Simulation summary

o-phase Hf0.5Zr0.5O2(100) on an amorphous SiO2 layer, O atom (bonded to 2 Hf at 2.00 to 2.26 Å and 2 Zr at 2.22 to 2.28 Å; 3.2 Å from the defect's centre; 2.4 Å into the orthorhombic Hf0.5Zr0.5O2 from the interface) at an O vacancy with added F (charge +1; 0.4 Å into the orthorhombic Hf0.5Zr0.5O2 from the interface) in a stack by PBEsol ΔSCF on HSE06 geometries (remark: atoms' shifts narrowly missed their lab check; one small model of the interface; the alloy is an ordered stand-in) → ΔEB(O 1s) relative to the same atom in the defect-free system 0.55 eV, initial-state O 1s binding energy shift relative to the same atom in the defect-free structure 0.43 eV, final-state relaxation contribution to the O 1s BE shift vs. the same atom with no defect 0.12 eV
m-HfO2(001)/a-SiO2 heterostructure, O atom (bonded to 2 Hf at 1.92 to 2.39 Å and 1 Y at 2.23 Å; bonded to the added Y; 0.8 Å into the monoclinic HfO2 from the interface) at Y on Hf's site (charge -1; 0.9 Å into the monoclinic HfO2 from the interface) in a stack by PBEsol ΔSCF on HSE06 geometries (remark: atoms' shifts narrowly missed their lab check; one small model of the interface) → ΔEB(O 1s) relative to the average inside defect-free monoclinic HfO2 -0.87 eV, initial-state component of the O 1s CLS vs. the mean line in the interior of pristine m-HfO2 -0.91 eV, final-state (screening) contribution to the O 1s binding-energy shift with respect to the mean peak position inside the monoclinic HfO2 without the defect 0.04 eV
amorphous HfO2/amorphous InGaZn4O7 heterostructure, O atom (bonded to 1 Ga at 1.88 Å, 2 Zn at 1.97 to 2.02 Å and 1 Hf at 2.30 Å; 2.6 Å from the defect's centre; 0.8 Å into the amorphous InGaZn4O7 from the interface) at an O vacancy with added F (charge +1; 1.8 Å into the amorphous HfO2 from the interface) in a stack by PBEsol ΔSCF on HSE06 geometries (remark: atoms' shifts narrowly missed their lab check; one small model of the interface) → ΔEB(O 1s) relative to the same atom in the defect-free system 0.27 eV, initial-state O 1s binding energy shift relative to the same atom in the defect-free structure 0.26 eV, final-state relaxation contribution to the O 1s BE shift vs. the same atom with no defect 0.01 eV
(101) facet of SiO2 in the α-cristobalite phase capped with 4.9 NH2 per nm², O atom (in O2; bonded to O; accepting an H bond from N) of reacted O3 (split into H2NO (with NH2 from the slab, with no bond to the surface) and O2 (on Si)), surface coverage 0.61 nm⁻² by PBEsol ΔSCF on r2SCAN+rVV10 geometries (remark: not checked against measurements; one of several forms of this termination; the surface is metastable, as it has a lower form; other products may be lower; less sure, as electrons probably drifted into a level that the hole pulls down) → core-level O 1s binding-energy shift relative to O bonded to 2 O in gaseous O3 -10.46 eV
SiO2/Si0.75Ge0.25(110) system with the in-plane lattice parameter fixed to that of Si, O atom (bonded to 2 Si at 1.63 to 1.64 Å with an angle of 125°; 2.5 Å from the defect's centre; 1.1 Å into the amorphous SiO2 from the interface) at interstitial H (charge +1; 1.4 Å into the Si0.75Ge0.25 from the interface) in a stack by PBEsol ΔSCF on HSE06 geometries (remark: atoms' shifts narrowly missed their lab check; one small model of the interface) → O 1s BE shift (reference: mean peak position inside the amorphous SiO2, defect absent) -0.47 eV, initial-state component of the O 1s binding-energy shift, referenced to the average peak position inside the pristine a-SiO2 0.65 eV, final-state term in ΔEB(O 1s), taking the interior mean of the defect-free amorphous SiO2 as zero -1.12 eV
amorphous Al2O3/amorphous InGaZn4O7 heterostructure, O atom (bonded to 2 Al at 1.79 to 1.83 Å and 1 Zn at 2.11 Å; 4.1 Å from the defect's centre; 0.6 Å into the amorphous Al2O3 from the interface) at an O vacancy with 2 N in place of 2 O beside it (charge +2; 1.2 Å into the amorphous Al2O3 from the interface) in a stack by HSE06 ΔSCF (remark: atoms' shifts narrowly missed their lab check; one small model of the interface; includes a wider rearrangement of the stack) → O 1s BE shift (reference: mean peak position inside the amorphous Al2O3, defect absent) 0.59 eV
amorphous In-Ga-Zn-O (In:Ga:Zn = 2:3:1), O atom (neighbours Ga at 1.85 Å (which has 4 O), Ga at 1.86 Å (4 O), Zn at 2.01 Å (4 O)), quenched, defect-free, sample ID 5 by r2SCAN ΔSCF (remark: not checked against measurements; a learned potential made the glass) → ΔEB(O 1s) with respect to the pristine-film O average 0.09 eV
amorphous In-Zn mixed oxide with a molar In-to-Zn ratio of 1:3, O atom (neighbours Zn at 1.89 Å (which has 3 O), Zn at 1.95 Å (4 O), Zn at 1.97 Å (5 O), In at 2.14 Å (5 O); 2.17 Å from the defect) at an O vacancy (charge 0; the missing O was bonded to 1 In and 3 Zn; nearest metals In at 1.7 Å, Zn at 1.8 Å, Zn at 2.1 Å, Zn at 2.5 Å and In at 3.3 Å) by LAK ΔSCF on r2SCAN geometries (remark: not checked against measurements; a learned potential made the glass; it may ionize in a larger cell) → ΔEB(O 1s) with respect to the pristine-film O average -0.03 eV